Computed values

Compound	Symmetry	System	Theory	Remark	Isotropic hyperfine coupling constant of ¹⁷⁷Hf [MHz]	¹⁷⁷Hf anisotropic hyperfine parameter b (A∥ = a + 2b) [MHz]
monoclinic HfO2	P21/c	Mn incorporated on the Hf sublattice (MnHf), charge 0, spin 3/2, about C1 symmetry, nucleus: Hf with 7 O at 2.05 to 2.27 Å, 3.29 Å from the atom with the most spin	HSE	hardly checked against measurements for such a metal; the isotropic part lacks core polarization	4.62	0.32